Simulation summary

CH₄ adsorbate on D0₂₃-type ZrAl₃(110), Al termination by r2SCAN+rVV10//rev-vdW-DF2 (remark: the same calculation in rev-vdW-DF2 missed its lab check) -> adsorption energy (negative if bound) -0.13 eV
HfZrO4 in Pc, N on O's site next to Si on Hf's site, polar orthorhombic phase, Hf and Zr in alternate (001) planes, charge 0, spin 1/2, on the O site with 2 Hf and 1 Zr at a mean 2.11 Å, about C1 symmetry, nucleus: O with 1 Si at 1.72 Å, 1 Hf at 2.18 Å and 1 Zr at 2.52 Å, 2.4 Å from the atom with the most spin by DD-PBE0 on HSE06 geometries (remark: this charge is never the stable one) -> isotropic ¹⁷O hyperfine coupling a -31.6 MHz, axial ¹⁷O hyperfine coupling b (A∥ = a + 2b) -13.3 MHz, quadrupole coupling eQVzz/h of ¹⁷O -3.88 MHz, net spin on the atom (in its Voronoi cell) 0.076 electrons
bare GaN(10-10), ordered monolayer of the carboxylic acid C9H18O2 (R-COOH → RCOO* + H*, R = octyl, H* on a surface anion), 3.04 molecules per nm², 1 per cell by rev-vdW-DF2 (remark: not checked against measurements) -> reaction energy per molecule (from the uncoated surface and the gas, negative if favourable) -3.98 eV, reaction energy per area (from the uncoated surface and the gas, negative if favourable) -12.1 eV/nm²
Ge(110)-Cl surface, reaction GeCl2(g) + Cl* → GeCl3* (insertion in a surface bond) at a surface Ge atom, lateral cell area of 1.36 nm² by r2SCAN+rVV10 (remark: not checked against measurements; includes the strain of a crowded layer) -> adsorption energy before reaction (negative if bound) -0.46 eV, reaction energy (from the separated reactants to the product) 0.52 eV
α-quartz silica, Na-Al pair (Naᵢ–Al_Si), charge +1, spin 1/2, about C1 symmetry, nucleus: Si with 4 O at 1.59 to 1.68 Å, 1.68 Å from the atom with the most spin by DD-PBE0 on HSE06 geometries (remark: HSE06, which gave the structure, may spread the hole too far) -> net spin on the atom (in its Voronoi cell) -0.008 electrons
gas-phase reaction in which H₂S adds oxidatively to the acetylacetonato complex Ir(acac)(CO)₂ to produce IrH(acac)(SH)(CO)₂, acac: acetylacetonate by transition-state theory with Eckart tunneling on r2SCAN-D4//ωB97X-D3(BJ) (remark: the same calculation in ωB97M-V missed its lab check on rates; may be far slower at low pressure) -> log10 of the rate constant in cm³ molecule⁻¹ s⁻¹ (100 °C, high-pressure limit) -22.7, log10 of the rate constant in cm³ molecule⁻¹ s⁻¹ (200 °C, high-pressure limit) -20.7, log10 of the rate constant in cm³ molecule⁻¹ s⁻¹ (300 °C, high-pressure limit) -19.3, log10 of the rate constant in cm³ molecule⁻¹ s⁻¹ (400 °C, high-pressure limit) -18.3
CF₃C(O)CO on Ir(100) by rev-vdW-DF2 -> shortest bond from adsorbate C to surface Ir 2.03 Å, shortest bond from adsorbate O to surface Ir 2.09 Å, longest O-C bond length within the adsorbate 1.42 Å, longest C-C bond length within the adsorbate 1.54 Å, C-F bond length within the adsorbate 1.35 Å
the reaction AlH2Cl* → AlH2* + Cl* on Al/Cu-terminated θ-CuAl2(101) by harmonic transition-state theory on RPBE//rev-vdW-DF2 -> log10 of the forward rate constant in s⁻¹ (200 °C) 9.5, log10 of the forward rate constant in s⁻¹ (300 °C) 10.1, log10 of the forward rate constant in s⁻¹ (400 °C) 10.5, log10 of the backward rate constant in s⁻¹ (300 °C, per site at unit coverages) 11.1, log10 of the reaction probability per collision from the gas (300 °C) 0.0
the reaction cyclo[C(CH2CH3)(SiCl)CHCHCHCH]* → cyclo[C(CH2CH3)(Si)CHCHCHCH]* + Cl* on Co/Si-terminated CoSi2(110) by harmonic transition-state theory on rev-vdW-DF2 (remark: this method missed its lab check on barriers) -> log10 of the forward rate constant in s⁻¹ (200 °C) 8.3, log10 of the forward rate constant in s⁻¹ (300 °C) 9.2, log10 of the forward rate constant in s⁻¹ (400 °C) 9.9, log10 of the backward rate constant in s⁻¹ (300 °C, per site at unit coverages) 8.6
the gas-phase dissociative electron attachment e⁻ + Ru(CO)2(tBu-dad) → Ru(CO)2⁻ + tBu-dad, tBu-dad: 1,4-di-tert-butyl-1,4-diazabutadiene by r2SCAN-D4//ωB97X-D3(BJ) (remark: not checked against measurements; a ground state's spin is unsure) -> thermochemical threshold energy at 0 K 1.54 eV
hydroxylated anatase TiO₂(001) at a terminal OH coverage of 4.7 nm⁻², surface Ti atom (bonded to 5 O, and to Cl of the adsorbate; 1.6 Å below the adsorbate-free surface's top heavy atom; one of 2 alike) beside intact adsorbed SiHCl3, adsorption density 0.78 nm⁻² by HSE06 ΔSCF on r2SCAN+rVV10 geometries (remark: its lab check passed, but had no case like this; the real surface's full reconstruction is left out; less sure for a transition metal in a compound) -> core-level Ti 2p3/2 binding-energy shift (relative to the substrate's own line) -0.09 eV
zinc-blende InP in F-43m, K on In's site, charge -2, K relaxed off the site, no free-carrier scattering, 1e20 defects/cm³, 300 K, relaxation-time approximation by HSE06 (partly with r2SCAN force constants) + T-matrix and Boltzmann transport (remark: the same calculation in r2SCAN missed its lab check on dopants that give free carriers; the defect's scattering is probably a little low) -> phonon frequency (below which 50% of the heat is carried) 0.78 THz, phonon mean free path (below which 50% of the heat is carried) 560 nm
a bilayer of BiTeI (Te-Bi-I from the bottom) on BiTeI (I-Bi-Te from the bottom) sliding from AcB CaB to AcB AbC stacking, sites lettered from the bottom, anions in capitals by r2SCAN+rVV10 (remark: not checked against measurements) -> energy of a shear domain wall (Frenkel-Kontorova model) 0.561 eV/nm, energy of a tensile domain wall (Frenkel-Kontorova model) 0.936 eV/nm, width of a tensile domain wall (Frenkel-Kontorova model) 4.47 nm
fourth transition state in the aqueous cleavage of the Si-N bond of Si(CH2SiH3)(OH)2-NHSiH3 (a cluster model of SiCN) by F⁻ with NH4⁺, 3 further explicit waters, etchant at 1 mol/L, its parts already together, associative path; at this point: Si-N breaks by ωB97M-V/SMD//B3LYP-D4 -> Si-N Wiberg bond order (bond to the leaving group) 0.21, intrinsic atomic orbital charge on the central Si 1.78 e, intrinsic atomic orbital charge on the leaving N -0.96 e
Al on the W site at the (103)[010] symmetric tilt grain boundary in C11b WSi₂, W substitutional site, 2.0 Å off the boundary plane, 1 solute/1.00 nm² by DFT (r2SCAN) (remark: not checked against measurements) -> segregation energy from a substitutional site in bulk WSi2 (negative if bound) -0.84 eV
monoclinic HfO₂(1̄11) ALD starting surface with 2.3 terminal hydroxyls and 2.3 bridging hydroxyls (OH) per nm², reaction Co(CO)3(NO) → Co(CO)2(NO)* + CO (neutral ligand's displacement), lateral cell area of 1.31 nm² by ωB97M-V//r2SCAN+rVV10 (remark: not checked against measurements; a higher saddle may lie on the way; its electronic state is in doubt) -> transition-state energy (relative to the separated reactants) -0.13 eV, reverse barrier (from the adsorbed products) 0.23 eV
polar orthorhombic (Pca21) ZrO₂ with Sc on 12.5% of the cation sites and compensating vacancies on 3.12% of the O sites, (111) epitaxial film, biaxial strain of 0%, alloy modelled by one Zr₂₈Sc₄O₆₂ SQS, spatially uniform switching by oxygen transit through the metal planes, via Pbcm by DFT (r2SCAN) (remark: the same calculation in r2SCAN+rVV10 missed its lab check; the polar phase is strongly distorted; real films switch at far lower fields) -> intrinsic coercive field from the path's steepest slope (forward) 19.0 MV/cm, intrinsic coercive field from the path's steepest slope (backward) 17.5 MV/cm
otherwise clean AlSb(110), reaction Cl* + H* → HCl(g) (recombinative desorption) at two bonded surface atoms (Al-Cl and Sb-H), 1.61 nm² cell by r2SCAN+rVV10 -> zero-point correction to the activation barrier -0.09 eV, zero-point correction to the reaction energy (to the separated products) -0.03 eV
β-Si3N4 in P63/m, Mg on Si's site next to Si on N's site, charge 0, spin 1/2, on the N site with 3 Si at a mean 1.73 Å, about Cs symmetry, nucleus: N with 3 Si at 1.75 to 1.87 Å and 1 Mg at 2.18 Å, 3.17 Å from the atom with the most spin by r2SCAN on HSE06 geometries -> quadrupole coupling eQVzz/h of ¹⁴N -1.35 MHz, net spin on the atom (in its Voronoi cell) 0.015 electrons
molybdenum disilicide in I4/mmm, Mn hopping between interstitial positions by optB86b-vdW on r2SCAN geometries (remark: not checked against measurements; a lower path may be missing) -> migration barrier (within the (001) plane) 2.06 eV
a shorted capacitor of wurtzite Al0.67Sc0.33N (0001) between Pt(111) electrodes, 8 cation planes thick, ordered alloy with zigzag chains of the rarer cation, fcc Pt strained to fit the film, abrupt single-domain model, with Ga in place of all the outermost cations at its top interface, polarized away from the top interface, at the interface that the polarization points away from by r2SCAN+rVV10 (remark: not checked against measurements) -> distance from the film's outermost cations to the electrode's first plane 2.60 Å, buckling of the electrode's first plane 0.34 Å, Bader charge of the nearer half of the electrode 1.16 e/nm², mean Bader charge of the film's outermost N -1.38 e, greatest height of the film's N beyond its outermost cations 0.54 Å
amorphous gallium zinc oxide with an atomic Ga:Zn ratio of 1:5, O atom (bonded to 2 Ga and 1 Zn; 3.20 Å from the defect) at an O vacancy holding two H (charge +2; as one H on metal and a hydroxyl; the missing O was bonded to 4 Zn; nearest metals Zn at 1.9 Å, Zn at 2.0 Å, Zn at 2.4 Å, Zn at 2.7 Å and Zn at 3.5 Å) by DFT (r2SCAN) (remark: such values missed their lab check; a learned potential made the glass) -> quadrupole coupling C_Q of ¹⁷O 4.42 MHz, field-gradient asymmetry η 0.68
monoclinic zirconium dioxide, Ta-Ca pair (Ta_Zr–Ca_Zr), charge -1, atom: Ca with 7 O at 2.22 to 2.40 Å, part of the defect by r2SCAN ΔSCF (remark: such values missed their lab check, which had only other elements) -> core-level Ca 2p binding-energy shift (relative to Ca on Zr's site at charge -2) 0.27 eV, initial-state part of the Ca 2p shift (relative to Ca on Zr's site at charge -2) 0.26 eV, final-state (screening) part of the Ca 2p shift (relative to Ca on Zr's site at charge -2) 0.01 eV
gaseous SnH2Br2, name: dibromodihydridotin by binary-encounter-Bethe (BEB) theory on G0W0 levels//ωB97X-D3(BJ) (remark: not checked against measurements) -> total electron-impact ionization cross section at 100 eV 12.2 Å², total electron-impact ionization cross section at 200 eV 8.92 Å², total electron-impact ionization cross section at 500 eV 4.91 Å², total electron-impact ionization cross section at 1000 eV 2.90 Å²
a-InGaZnO (In:Ga:Zn = 4:1:1), O atom (neighbours Ga at 1.84 Å (which has 5 O), In at 2.09 Å (5 O), In at 2.17 Å (6 O)), pristine, quenched model 6, 1 eV broadening, energies calibrated against the measured ZnO peak by r2SCAN with a full core hole (remark: such values missed their lab check; a learned potential made the glass) -> onset of the O K-edge absorption (where the cross-section reaches 0.25 Mb) 531.78 eV, centroid of the O K-edge absorption (over 528 to 548 eV) 538.45 eV, peak energy of the O K-edge absorption (1st of 2 peaks) 533.6 eV, peak energy of the O K-edge absorption (2nd of 2 peaks) 539.1 eV
aqueous cleavage of the In-O bond of In(OH)2(H2O)-OZn(OH)(H2O)2 (a cluster model of an oxide of In, Ga, Zn or Sn, such as IGZO or ITO) by F⁻, 3 added explicit waters, c(etchant) = 1 mol/L, via initial addition of the new group to the metal by ωB97M-V/SMD//B3LYP-D4 (remark: this method missed its lab check; includes the metal's uptake of water; the metal may hold too few waters; forms with a further bridge, which can be much lower, were left out) -> electronic energy of the first intermediate relative to the separated reactants (with the bond whole and a new group other than water on the metal) -84.2 kJ/mol, electronic energy of the second transition state relative to the separated reactants (2 H transfers) -37.3 kJ/mol, electronic energy of the second intermediate relative to the separated reactants (with the bond whole and a new group other than water on the metal) -56.8 kJ/mol, electronic energy of the third transition state relative to the separated reactants (In-O breaks) -47.5 kJ/mol
Cd adatom on a free-standing 1T-TiS₂ monolayer with a nearest-neighbour S divacancy across the layer, one vacancy in the top and one in the bottom face by rev-vdW-DF2 on r2SCAN+rVV10 geometries (remark: not checked against measurements; the empty opening is metastable; assumes that the spin changes freely) -> barrier to pass through the sheet from where it lands 1.67 eV
the aqueous cleavage of the Sn-O bond of SnF3-OSi(OH)3 (a cluster model of a silicate of Sn) by acid hydrolysis with H3O⁺, 3 further explicit waters, etchant at 1 mol/L, hydrolysis by r2SCAN-D4/SMD//B3LYP-D4 (remark: this method missed its lab check; the metal has fewer neighbors than in many solids, so may react far more easily than its film; the metal may hold too few waters; ωB97M-V's barriers on metals are below measured ones; forms with a further bridge, which can be much lower, were left out) -> Gibbs energy barrier at 25 °C (largest rise from the reactants or any minimum reached first) 50.6 kJ/mol, log10 of the Eyring rate per bond in s⁻¹ (25 °C, 1 mol/L of etchant) 3.9
(001) CuCl₂, reaction Cu(NH2)2* → Cu vacancy + Cu(NH2)2(g) at a top Cu atom (originally bonded to 4 Cl), A = 1.67 nm² per surface cell by rev-vdW-DF2//r2SCAN+rVV10 (remark: not checked against measurements; a lower magnetic state may exist; another spin state is close in energy; its electronic state is in doubt) -> desorption energy of the etch product 3.29 eV
complex formed between WOF₄ and SiH₃ prior to the gas-phase abstraction yielding WOF₃ and SiH₃F, doublet state by ωB97X-D3(BJ) -> W-F distance (bond that the reaction breaks) 1.86 Å, W-F Mayer bond order (bond that the reaction breaks) 1.00, Si-F distance (bond that the reaction forms) 3.19 Å, Si-F Mayer bond order (bond that the reaction forms) 0.00
hexagonal lanthana in P3̄m1, N atom occupying an O lattice site (N_O), overall spin moment 1 μB when the defect charge is +4, 2 μB when it is +3, metastable arrangement when it is +4 by hybrid DFT (HSE06) (remark: may be a broken-symmetry spin state; one charge is never the lowest (negative U)) -> mass-weighted displacement ΔQ between the charge states (+4/+3) 3.63 amu^½ Å, largest displacement of an atom between the charge states (+4/+3) 0.11 Å
aluminum arsenide in F4̄3m, Be on Al's site at the As core of the 90° Shockley partial, Burgers vector 1/6⟨112⟩, line along ⟨110⟩, glide plane (111), core structure: glide set, with the double-period reconstruction, one defect per 16.1 Å of line by HSE06 on r2SCAN geometries (remark: the same calculation in r2SCAN missed its lab check in Si; includes the potential of a charged line, which depends on the cell) -> binding energy to the dislocation (positive if they attract, charge -1) 0.54 eV